| crystal | case | functional | remark | ¹⁷O QCC (C_Q) [MHz] | electric field gradient asymmetry parameter |
|---|---|---|---|---|---|
| melt-quenched amorphous InGaZnO$_{4}$ (quench rate 3 K/ps) | O atom (of a hydroxyl; neighbours Ga at 2.04 Å (which has 5 O), Zn at 2.16 Å (5 O), In at 2.18 Å (6 O); H at 1.001 Å; 1.0 Å from the defect) at interstitial H (charge +1; as a hydroxyl; nearest metals Zn at 2.3 Å, Ga at 2.4 Å, Zn at 2.4 Å, In at 2.6 Å and Zn at 2.7 Å) | HSE06 on r2SCAN geometries | such values missed their lab check; a learned potential made the glass | -4.53 | 0.87 |